Crystal & Symmetry & Case & Method & Remark & Harmonic frequency ω [cm⁻¹] \\
\hline
slab of Si(001) with an otherwise unterminated 2×1 surface & - & band of the Sn-H stretch of SnH bonded to three Si (one mode per cell) at the reacting site before the step H* + H* → H2(g) (at the two atoms of one dimer (Si-H and Sn-H)), 2.4 nm² cell & PBEsol & - & 1826 \\
amorphous InGaZnO4 with 6.9 OH/nm² & - & gain peak (mostly the O-H stretch of OH bonded to Al and In) in the infrared difference spectrum (after less before, reacting groups only, field normal to the surface, 20 cm-1 line width) of the step O-H* + AlMe3 → O-AlMe2* + CH4, 1.2 nm² cell & r²SCAN+rVV10 & such values missed their lab check in r2SCAN+rVV10; one small patch, and a learned potential made the glass; the product may have lower forms & 3839 \\
Q³ α-cristobalite SiO2(101) surface (4.9 SiOH nm⁻²) & - & band of the skeletal bend at N bonded to two C and Sn (mixed with the Sn-N stretch of N bonded to two C and Sn; skeletal bend at Sn bonded to three N and O; one mode per cell) at the reacting site after the step O-SiMe3* + Sn(NMe2)4 → O-Sn(NMe2)3* + SiMe3(NMe2) (earlier: SiMe3(NMe2) binds at O-H and loses NMe2 as HNMe2), 1.6 nm² cell & PBEsol & such values missed their lab check in r2SCAN+rVV10; the product may have lower forms & 301 \\
β-Si3N4(0001) with 6.0 NH2/nm² and 6.0 NH/nm² & - & band of the N-N stretch of NH2 bonded to N (one mode per cell) at the reacting site after the step N-MoF5* + N2H4 → N-MoF4(NHNH2)* + HF (earlier: MoF6 binds at N-H and loses F as HF; one surface proton had also moved), 1.5 nm² cell & PBEsol & such values missed their lab check in r2SCAN+rVV10; the product may have lower forms & 1215 \\
hexagonal gallium mononitride & - & B_Ga–P_N complex, charge 0, Cs symmetry, local vibrational mode: the highest of 7 & HSE06 at r²SCAN's lattice & - & 858 \\
hafnium(IV) oxide (HfO2) & Pca21, #29 & N_O–N_O complex, charge +4, at a 4-fold site of O, C1 symmetry, local vibrational mode: the only one, mainly a stretch of N-N & PBEsol at r²SCAN's lattice & its lab check passed, but had no case like this & 2104 \\